Computed values

HSE06+BSE gives Hg$_{3}$GeO$_{4}$ (#1) a lowest direct exciton binding energy of 0.409 eV, an energy of the first bright exciton of 2.915 eV, a strong-absorption onset (α = 10 μm⁻¹) of 2.761 eV, a R at 589 nm of 20.31 % and a refractive index at 589 nm of 2.640.
HSE06+BSE gives Ge$_{2}$H$_{6}$O$_{2}$Se (#63) a lowest direct exciton binding energy of 1.131 eV, an energy of the first bright exciton of 2.752 eV and a refractive index at 589 nm including excitonic effects of 2.109.
HSE06+BSE gives Fr2KScCl6 (Fm-3m) (on the lattice of Fr2KAlCl6) a lowest direct exciton binding energy of 1.852 eV, an energy of the first bright exciton of 4.340 eV, a strong-absorption onset (α = 10 μm⁻¹) of 4.237 eV, a R at 589 nm of 8.607 % and a refractive index at 589 nm of 1.830.
HSE06+BSE predicts that BaSnO$_{2}$ (#59) has a lowest direct exciton binding energy of 0.851 eV, an energy of the first bright exciton of 1.308 eV and a strong-absorption onset (α = 10 μm⁻¹) of 1.231 eV.
HSE06+BSE predicts that Ge$_{10}$H$_{16}$O$_{5}$ (#1) (at 2 GPa) has a lowest direct exciton binding energy of 0.791 eV and a refractive index at 589 nm including excitonic effects of 2.275.
G0W0+BSE gives HfSiO$_{4}$ (#216) (-1.2% uniaxial strain along [110]) a lowest direct exciton binding energy of 1.241 eV and a refractive index at 589 nm including excitonic effects of 1.583.
HSE06+BSE predicts that SrTa$_{2}$O$_{6}$ (#12) (+1% biaxial strain in the (100) plane) has a lowest direct exciton binding energy of 1.104 eV, an energy of the first bright exciton of 5.062 eV and a refractive index at 589 nm including excitonic effects of 2.023.
HSE06+BSE predicts that ScCa$_{2}$TaO$_{6}$ (#225) (on the lattice of ScPb2TaO6) has a lowest direct exciton binding energy of 0.478 eV and a refractive index at 589 nm including excitonic effects of 2.223.